{"compound": "MgGa2S4", "space_group": "P-42m", "method": "PBEsol+D3(BJ)-ATM", "conduction-band effective mass [m_0]": 0.24}
{"compound": "BaCu2HfSe4", "space_group": "I222", "method": "BLYP", "conduction-band effective mass [m_0]": 0.56}
{"compound": "LiCuZnSnS2Se2", "space_group": "P1, triclinic", "method": "LDA", "conduction-band effective mass [m_0]": 0.11}
{"compound": "CuAg2C3N3S3", "space_group": "Cm, monoclinic", "method": "r²SCAN", "conduction-band effective mass [m_0]": 0.59}
{"compound": "In3Al2P4Sb", "space_group": "Imm2, orthorhombic", "method": "HLE16", "conduction-band effective mass [m_0]": 0.13}
{"compound": "HgZn2Te3 (mercury zinc telluride)", "space_group": "C222_1, orthorhombic", "method": "LDA", "conduction-band effective mass [m_0]": 0.04}
{"compound": "AlNbO4 (aluminum niobium oxide)", "space_group": "I-4m2, tetragonal", "method": "SCAN", "remark": "doubtful", "conduction-band effective mass [m_0]": 0.57}
{"compound": "Ba4Hf3O10 (barium hafnium oxide)", "space_group": "I4/mmm, tetragonal", "method": "r²SCAN", "conduction-band effective mass [m_0]": 0.52}
{"compound": "MgCd2ZnO4 (magnesium cadmium zinc oxide)", "space_group": "R3m, rhombohedral", "method": "r²SCAN", "conduction-band effective mass [m_0]": 0.18}
{"compound": "HfZrSnSe6 (hafnium zirconium tin selenide)", "space_group": "P312, trigonal", "method": "HSE06+D3(BJ)", "conduction-band effective mass [m_0]": 0.35}
{"compound": "Li6OTe2", "space_group": "P-3m1", "method": "TASK", "conduction-band effective mass [m_0]": 0.61}
{"compound": "Hg2Zn2TeS3", "space_group": "Cm, monoclinic", "method": "HSE", "conduction-band effective mass [m_0]": 0.10}
{"compound": "Ge4Se3S", "space_group": "Cm, monoclinic", "method": "optB88-vdW", "remark": "doubtful", "conduction-band effective mass [m_0]": 0.25}
{"compound": "Ba2La2O2Se2S", "space_group": "C2/m, monoclinic", "method": "r2SCAN+D3(BJ)-ATM", "conduction-band effective mass [m_0]": 0.70}
{"compound": "Mg2Zn2STe3", "space_group": "Pmm2, orthorhombic", "method": "LDA", "conduction-band effective mass [m_0]": 0.14}
{"compound": "LaSi2NbO8", "space_group": "I-4m2", "method": "GGA-PBEsol", "remark": "doubtful", "conduction-band effective mass [m_0]": 3.51}